DFT results

ZnCl2 (zinc chloride), 2D sheet, same cell size and shape as NiCl2 | GGA-PBEsol | ionization potential 7.50 eV
CoNbS4, sheet, +1.5% uniaxial strain along a shortest lattice vector, other dimensions held | HSE (remark: doubtful: the step to a band edge, which was taken from another method's bands, may not hold here) | ionization potential 6.18 eV
Sb2Te3 (antimony telluride), 2D sheet | LAK | ionization potential 5.15 eV
BiSbSe3, 2D sheet, both in-plane lattice constants changed by +1% | HSEsol | ionization potential 6.12 eV
GaSbSeTe2, 2D sheet | GGA-PBEsol (remark: doubtful) | ionization potential 5.21 eV
WMoS2Te2, sheet, +1% biaxial strain in its plane | GGA-PBEsol (remark: doubtful) | ionization potential 5.07 eV
BiSbTe3, 2D sheet | GGA-PBE | ionization potential 5.23 eV
MoS2 (molybdenum disulfide), 2D sheet, both in-plane lattice constants changed by -0.8% | GGA-PBEsol | ionization potential 5.90 eV
TiHf2S3Se3, 2D sheet | GGA-PBE | ionization potential 5.62 eV
GeS (germanium monosulfide), 2D sheet, uniaxial Δa/a_0 = -1.5%, with a the shortest lattice vector | revPBE+SOC | ionization potential 5.06 eV
ZrSSe, sheet | DFT-LDA | ionization potential 6.16 eV
PbO (lead(II) oxide), 2D sheet, ε = +2% along the shortest lattice translation, zero transverse strain | GGA-PBE | ionization potential 4.47 eV
WMoSe4, sheet | GGA-PBE | ionization potential 5.12 eV
InSbTe3, 2D sheet, both in-plane lattice constants changed by +0.8% | GGA-PBEsol (remark: doubtful) | ionization potential 5.27 eV
NbSeI2, 2D sheet | GGA-PBE | ionization potential 5.18 eV
ZrS2, sheet | GGA-PBEsol | ionization potential 6.41 eV